DFT results

- Cs1 O6 Se2 (Fd-3m, no. 227): r2SCAN+D4 bulk modulus 136 GPa
- Pb4 Se5 Sn1 (I4/mmm, no. 139): GFN1-xTB (tight binding) bulk modulus 99 GPa
- rock-salt YBi (Fm-3m): PW91 bulk modulus 55 GPa
- cubic perovskite CsCdBr3 (Pm-3m): BLYP bulk modulus 21 GPa
- Li1 Zn1 (Pm-3m, no. 221): PET-OMat-S (machine-learned potential) bulk modulus 35 GPa
- Hg1 Mg5 Se5 Te1 (P3m1, no. 156): PET-OMat-S (machine-learned potential) bulk modulus 42 GPa
- Ag1 Al2 Ti1 (P4/mmm, no. 123): EAM (force field) (remark: doubtful: it relaxed to a cell whose proportions differ from the given one's by over 8%) bulk modulus 83 GPa
- Al1 As3 In2 (I-4m2, no. 119): GGA-PBE bulk modulus 54 GPa